Formula & System & Theory & Remark & Nearest surface Ir distance from adsorbate O [Å] \\
\hline
O adatom on the Ir(211) surface with an initial O areal density of 9.1 nm⁻² & in-plane cell area 1.09 nm² & rev-vdW-DF2 & the layer rearranges into a higher form than its reference, and a lower one may exist; the layer has a lower arrangement that the search missed; the search may have missed a lower arrangement of the layer & 1.93 \\